Crystal & Symmetry & System & Theory & Result \\
\hline
BaH$_2$Ni$_3$O$_{10}$V$_2$ (0001) & R-3m, #166 & half a layer of BaO$_2$ termination above H & r2SCAN+U & isotropic part of the surface stress tensor (positive for tension) 0.1 N/m \\
AlBa$_2$O$_5$Y (001) & P2$_1$/c, #14 & O termination above O and Ba & r²SCAN & outward relaxation of surface O atoms relative to the slab center -0.37 Å \\